Computed values

According to hybrid DFT (HSE06), a substitutional La impurity at the Zr site paired with a substitutional Ti impurity at the Hf site in HfZrO₄ (hafnium zirconium oxide) (Pc) (polar orthorhombic phase, Hf and Zr in alternate (001) planes, charge 0, spin 1/2, about C1 symmetry, nucleus: O with 1 O at 2.13 Å, 1 Hf at 2.14 Å, 2 Zr at 2.17 to 2.22 Å and 1 Ti at 2.59 Å, with the most spin) (remark: a lower, rearranged state exists) has a net p spin on the atom (in its PAW sphere) of 0.459 electrons. At the r2SCAN ΔSCF on r2SCAN+rVV10 geometries level, a Cl atom (in Cl4W; bonded to W, and to Ni of the surface; Cl-W 2.31 Å, Cl-surface Ni 2.29 Å) of reacted WCl5 (split into Cl4W (on Ni and Si) and Cl (on Si)) on pristine NiSi(010) in the Pnma setting with b as the smallest lattice parameter (coverage 0.89 per nm²) (remark: its lab check passed, but had no case like this; the thin slab distorts; the surface is metastable, as it has a lower form; other products may be lower) shows a core-level Cl 2p3/2 binding energy (from the Fermi level, calibrated to one measured line) of 199.08 eV. At the r2SCAN on HSE06 geometries level, a substitutional Sc impurity at the Hf site paired with a substitutional Si impurity at the Hf site in o-HfO₂ (Pca2₁) (charge -2, spin 1/2, about C1 symmetry) (remark: the electron may be partly the host's own) shows a net spin on all the Hf atoms of 0.05 electrons, a net spin on all the O atoms of 0.34 electrons, a net spin on all the Sc atoms of 0.01 electrons and a net spin on all the Si atoms of 0.60 electrons. According to DFT (r2SCAN), an In atom (bonded to 5 O; 3.83 Å from the defect) at an O vacancy holding two H (charge 0; as two H on metals; the missing O was bonded to 3 In and 1 Ga; nearest metals In at 2.1 Å, Ga at 2.2 Å, In at 2.4 Å, In at 2.4 Å and Ga at 3.7 Å) in amorphous oxide with a metal composition of In:Ga:Zn = 3:2:1 (remark: such values missed their lab check, which had only other elements; a learned potential made the glass) has a quadrupole coupling C_Q of ¹¹⁵In of 82 MHz and a field-gradient asymmetry η of 0.55. According to PBEsol on HSE06 geometries, a substitutional C impurity at the O site paired with a substitutional Cl impurity at the O site in monoclinic ZrO₂ (charge -2, spin 1/2, on the O site with 4 Zr at a mean 2.21 Å and the O site with 3 Zr at a mean 2.09 Å, about C1 symmetry, nucleus: Zr with 7 O at 2.06 to 2.29 Å, 5.55 Å from the atom with the most spin) has a net spin on the atom (in its Voronoi cell) of 0.008 electrons. At the transition-state theory on HSE06-D3(BJ)//r2SCAN+rVV10 level, the etch step (*N)2SiCl2 + HF(g) → (*N)SiCl2F + *NH (HF breaking the Si-N back bond; once the site has reacted with 1 HCl; the site also has a dative bond to *NH2) on β-Si3N4(0001) with 6.0 Cl and 6.0 NH per nm² (1.50 nm² cell) (remark: r2SCAN+rVV10 missed its lab check on barriers; a barrierless path may exist; includes the relief of any strain from the step before) shows a log10 of the rate of crossing the barrier in s⁻¹ (from the gas at 1 Torr, per free site, 25 °C) of -8.7, a log10 of the rate of crossing the barrier in s⁻¹ (from the gas at 1 Torr, per free site, 250 °C) of -4.1 and a log10 of the rate of crossing the barrier in s⁻¹ (from the gas at 1 Torr, per free site, 600 °C) of -1.5. According to rev-vdW-DF2//r2SCAN+rVV10, the reaction Si-O-H* + Zr(NMe2)4 → Si-O-Zr(NMe2)3* + HNMe2 (next cycle's ligand exchange; following O-H* + SiCl4 → O-SiCl3* + HCl and then O-SiCl3* + H2O → O-SiCl2(OH)* + HCl and then O-SiCl2(OH)* + H2O → O-SiCl(OH)2* + HCl and then O-SiCl(OH)2* + H2O → O-Si(OH)3* + HCl; the grafted Si is bonded to one O of the surface) on α-cristobalite SiO₂(101) with a single-silanol surface concentration of 4.9 × 10¹⁴ cm⁻² (1.63 nm² cell) (remark: not checked against measurements) has an adsorption energy before reaction (negative if bound) of -1.50 eV, a reaction energy (from the separated reactants to the separated products) of -1.28 eV, a reaction energy (from the separated reactants to the separated products, at the best site found) of -1.54 eV, a reaction energy (from the separated reactants to the adsorbed products, before desorption) of -1.93 eV and a desorption energy of the gaseous product of 0.65 eV. At the rev-vdW-DF2 with HSE06 band edges level, Ru in an interstitial position in orthorhombic Sb₂Se₃ (Pnma) (with the pure elements as reservoirs) (remark: a lower state may be missing; not checked against measurements) shows a formation energy with Fermi level in mid gap of 0.88 eV and a most stable charge with Fermi level in mid gap of 2 e. According to LAK on r2SCAN geometries, an O atom (bonded to 2 In and 2 Zn at 2.01 to 2.16 Å) in amorphous In-Zn oxide (In:Zn = 1:3) (defect-free, quenched sample 7) (remark: such values missed their lab check; a learned potential made the glass) has a quadrupole coupling C_Q of ¹⁷O of -3.35 MHz. According to rev-vdW-DF2//r2SCAN+rVV10, the removal of one surface atom as NO(g) on ZrN(100) slab, initially bare, with O surface coverage of 19.1 atoms per square nanometre (0.84 nm² cell) (remark: not checked against measurements; a rebuilt layer, which a real surface needn't reach; an upper bound; the slab may be too thin) has a removal energy (at the easiest site found, with any ligands taken from the surface) of 3.51 eV. According to rev-vdW-DF2//r2SCAN+rVV10, the ligand transfer F* + SnCl4 → Cl* + SnFCl3, which hands Cl to a top Mg atom (originally bonded to 5 F) on MgF₂(110) slab (1.58 nm² cell) (remark: r2SCAN+rVV10 missed its lab check on barriers; a higher saddle may lie on the way; a lower path may exist; the saddle may be that of another motion) has an activation barrier (from the adsorbed state) of 0.67 eV, a transition-state energy (relative to the separated reactants) of -0.29 eV and a reverse barrier (from the adsorbed products) of 0.17 eV. According to PBEsol + non-self-consistent spin-orbit coupling on rescaled r2SCAN geometries, an unsupported (001) film with a thickness of 0.57 nm, made of TaP (tantalum phosphide) (I4₁md) (4 atomic layers, unlike faces with the top one Ta-terminated, with 9 F atoms/nm² adsorbed in an ordered layer on the top face, 300 K, current along the more conductive in-plane <100> axis) (remark: not checked against measurements) has a ballistic conductance per width (Fermi level shifted by -0.2 eV) of 6.38 G₀/nm, a ballistic conductance per width (Fermi level shifted by -0.1 eV) of 5.97 G₀/nm, a ballistic conductance per width (Fermi level shifted by +0.1 eV) of 5.83 G₀/nm and a ballistic conductance per width (Fermi level shifted by +0.2 eV) of 4.75 G₀/nm. According to harmonic transition-state theory on RPBE//rev-vdW-DF2, HCOOH* → COOH* + H* on Rh(211) precovered with 5.6 Cl/nm² (1.07 nm² cell) (remark: the barrier may be too high, as the path starts above the reactants' lowest state; the reactant is unbound in this method, so this means little) has a log10 of the forward rate constant in s⁻¹ (200 °C) of 4.4, a log10 of the forward rate constant in s⁻¹ (300 °C) of 5.7 and a log10 of the forward rate constant in s⁻¹ (400 °C) of 6.7. At the ωB97M-V//ωB97X-D3(BJ) level, gaseous Co(NH2)(cod)⁻ (anion of: amido(1,5-cyclooctadiene)cobalt) (remark: spin-contaminated) shows a ground-state spin multiplicity of 2. According to rev-vdW-DF2, MoBr₄* + SiH₃* → MoBr₃* + SiH₃Br* over the Si-terminated (101̄1) surface of the hexagonal polymorph of MoSi₂ (remark: this method missed its lab check; the surface itself rearranges; the path's real top is probably higher; only an estimate, as no saddle converged; further bonds break past the saddle) has an activation barrier from the separately adsorbed reactants of 0.78 eV. At the LAK on r2SCAN geometries level, an In atom (bonded to 4 O; to 5 O without the defect; 2.03 Å from the defect) at an O vacancy (charge +2; the missing O was bonded to 3 In; nearest metals In at 2.0 Å, In at 2.5 Å, In at 3.4 Å, In at 3.5 Å and In at 3.7 Å) in amorphous In-Zn oxide (In:Zn = 2:1) (remark: such values missed their lab check, which had only other elements; a learned potential made the glass) shows a quadrupole coupling C_Q of ¹¹⁵In of 344 MHz. At the PBEsol on HSE06 geometries level, a substitutional B impurity at the C site paired with a substitutional P impurity at the Si site in zinc-blende SiC (3C polytype, charge +1, spin 1/2, about Cs symmetry, nucleus: P with 3 C at 1.83 Å and 1 B at 1.86 Å, part of the defect, 1.86 Å from the atom with the most spin) (remark: probably depends on the cell's size; the isotropic part lacks core polarization; in a test radical the isotropic part was over 25% off the all-electron value) shows an isotropic ³¹P hyperfine coupling a of -27.6 MHz and an axial ³¹P hyperfine coupling b (A∥ = a + 2b) of -1.01 MHz. At the DFT (r2SCAN) level, an O atom (bonded to 3 Ga; 2.63 Å from the defect) at interstitial H (charge -1; as H on metal; nearest metals Ga at 1.5 Å, Ga at 2.5 Å, Ga at 2.8 Å, Ga at 3.0 Å and Ga at 3.2 Å) in amorphous Ga2O3 (remark: such values missed their lab check; a learned potential made the glass; usually not the lowest form at this charge; includes a lasting rearrangement of the glass) shows a quadrupole coupling C_Q of ¹⁷O of 3.45 MHz and a field-gradient asymmetry η of 0.35. At the r2SCAN+rVV10 level, the etch step (*Si)SiBr3 + Br2(g) → *SiBr + SiBr4(g) (Br2 breaking the last Si-Si back bond; once the site has reacted with 2 HBr) on Si(100)-(2×1), with one H on each dimer atom (1.18 nm² cell) (remark: its k-points omit Γ, so the gap may be too wide) shows a highest occupied level of the slab (before the step, relative to vacuum) of -5.54 eV and a lowest unoccupied level of the slab (before the step, relative to vacuum) of -3.74 eV. According to RPBE//rev-vdW-DF2, Rh(CO)₂ on the Al-precovered (11.9 atoms nm⁻²), Al/Rh-terminated RhAl(110) surface (1.01 nm² cell) (remark: the same calculation in rev-vdW-DF2 missed its lab check on clean surfaces) has a formation energy (against Rh(s), CH4(g), H2O(g) and H2(g)) of 2.27 eV and a change in adsorption energy from the clean surface (positive if weaker) of -0.56 eV. According to harmonic transition-state theory on r2SCAN+rVV10//rev-vdW-DF2, the surface reaction Co(CH₃C(O)CHC(CH₂)O)(acac)2(ad) → Co(acac)2(ad) + CH₃C(O)CHC(CH₂)O(ad) on Co (0001) (acac: acetylacetonate) (remark: the same calculation in rev-vdW-DF2 missed its lab check on barriers; its magnetic state may differ from rev-vdW-DF2's; close to its periodic image, so may depend on the cell's size; only an estimate, as no saddle converged) has a log10 of the forward rate constant in s⁻¹ (200 °C) of -7.7, a log10 of the forward rate constant in s⁻¹ (300 °C) of -4.4, a log10 of the forward rate constant in s⁻¹ (400 °C) of -2.1 and a log10 of the backward rate constant in s⁻¹ (300 °C, per site at unit coverages) of -1.4. According to hybrid DFT (HSE06), a substitutional As impurity at the Ge site paired with a vacancy on the Ge sublattice in argutite (GeO₂) (charge -2, spin 1/2, about C1 symmetry, nucleus: O with 2 Ge at 1.91 to 1.92 Å, with the most spin) has a principal ¹⁷O hyperfine value (smallest in size) of 80.3 MHz, a principal ¹⁷O hyperfine value (middle in size) of 84.5 MHz, a principal ¹⁷O hyperfine value (largest in size) of -318 MHz and a core-polarization part of the isotropic ¹⁷O hyperfine coupling of 114 MHz. According to DFT (r2SCAN), an In atom (with a share of the trapped electrons; neighbours O at 2.12, 2.14 and 2.16 Å; nearest metal Zn at 2.54 Å; 2.86 Å from the defect) at interstitial H (charge -1; as a hydroxyl; nearest metals Zn at 2.3 Å, In at 2.6 Å, Ga at 2.8 Å, In at 2.9 Å and Zn at 3.0 Å) in amorphous In-Ga-Zn oxide (In:Ga:Zn = 5:1:3) (remark: not checked against measurements; a learned potential made the glass; it may ionize in a larger cell; metals trap two of the electrons, and in HSE06 such forms are almost never as stable as charge +1; without the cell's charged background, about 0.2 eV higher per unit of positive charge; with the core hole its sign may differ) has an initial-state In 1s binding-energy shift (relative to its element's mean in the defect-free film) of 0.05 eV and an initial-state In 1s binding-energy shift (relative to the same atom without the defect) of 0.14 eV. At the HSE06 ΔSCF level, a Ga atom (bonded to 4 O at 1.78 to 2.08 Å; 4.5 Å from the defect's centre; 1.2 Å into the β-Ga2O3 from the interface) at interstitial H (charge +1; 0.3 Å into the β-Ga2O3 from the interface) in a stack of amorphous SiO2 on β-Ga2O3(-201) (remark: atoms' shifts narrowly missed their lab check; one small model of the interface; a lower structure may be missing) shows a core-level Ga 2p binding-energy shift (relative to the mean line inside the β-Ga2O3 without the defect) of 0.83 eV. At the PBEsol on rescaled r2SCAN geometries level, an unsupported Ø 0.95 nm nanowire with [110] axial orientation, made of intermetallic Al₂Sc (Fd3̄m) (21 atoms per repeat, as Al14Sc7) (remark: the density wasn't fully converged) shows a largest atomic magnetic moment of 0.23 μB, a lowest atomic magnetic moment (negative if opposed to the largest) of 0.00 μB and a net sum of the atomic magnetic moments (per 21-atom cell) of 1.32 μB. At the level of a mean-field microkinetic model on r2SCAN+rVV10//rev-vdW-DF2 (worse than guessing on published processes), thermal ALD of Cu on Cu(111) from [CuCl]3, then SiH4 (doses: 10 Pa for 2 s then 100 Pa for 10 s, with 5 s purges) (remark: this model missed its lab check; growth may be false or begin too cold, as the functionals may put it too far downhill; some by-products' volatility is assumed; unlimited, CVD-like growth from an endless supply of gas; growth counts as unlimited only by its amount, and may be saturated) shows a net Cu growth per cycle (400 °C) of 49 atoms/nm². According to DFT (r2SCAN), InAs (F-43m) (under a constant hydrostatic pressure of 4 GPa, in tension along [100], other stresses relaxed, stress and strain counted from the hydrostatic state) has a true tensile stress (at 15% tensile strain) of 9.92 GPa, a true tensile stress (at 17.5% tensile strain) of 11.7 GPa and a true tensile stress (at 20% tensile strain) of 13.4 GPa. According to G0W0@ωB97X-D3(BJ)//ωB97X-D3(BJ), gaseous WCl5(NHMe2) (name: pentachloro(dimethylamine)tungsten) (remark: not checked against measurements) has a binding energy of occupied level 7 (counted from the highest, with levels of like energy grouped) of 12.5 eV, a binding energy of occupied level 8 (counted from the highest, with levels of like energy grouped) of 12.5 eV, a binding energy of occupied level 9 (counted from the highest, with levels of like energy grouped) of 12.8 eV, a binding energy of occupied level 10 (counted from the highest, with levels of like energy grouped) of 12.9 eV, a binding energy of occupied level 11 (counted from the highest, with levels of like energy grouped) of 13.2 eV and a binding energy of occupied level 12 (counted from the highest, with levels of like energy grouped) of 13.5 eV. According to rev-vdW-DF2, the reaction RuO(chd)* → Ru(chd)* + O* on Ru(10-15) precovered with 11.8 O per nm² (1.35 nm² cell, chd: 1,3-cyclohexadiene) (remark: this method missed its lab check on clean surfaces' barriers; the layer rearranges into a higher form than its reference, and a lower one may exist; an adsorbed state may be short-lived; the search may have missed a lower arrangement of the layer) has an activation barrier from the adsorbed reactant of 0.10 eV. At the r2SCAN+rVV10 level, NH₂(ads) on bare α-phase Al₂O₃(11̄02) (coverage 0.82 per nm², intact) shows a shortest bond from adsorbate N to surface Al of 1.96 Å, a shortest hydrogen bond (N-H···O, from the adsorbate's H to the acceptor) of 1.92 Å and a largest change in N-H bond length on adsorption of -0.010 Å. According to PBEsol on HSE06 geometries, a substitutional K impurity at the Ga site in wurtzite GaN (P6₃mc) (charge -1, spin 1/2, about Cs symmetry) has a net spin on all the Ga atoms of 0.00 electrons, a net spin on all the K atoms of 0.04 electrons and a net spin on all the N atoms of 0.95 electrons. According to ωB97M-V with measured sublimation enthalpies and rev-vdW-DF2's formation energy of the solid, the reaction Ni(CH2CHCH2)Cp(g) + AlI3(g) → NiAl(s) + CpH(g) + 1/2 CH2CHCHCH2(g) + 1/2 C2H2(g) + 3/2 I2(g) (remark: this method missed its lab check) has a reaction enthalpy at 298 K of 1.86 eV.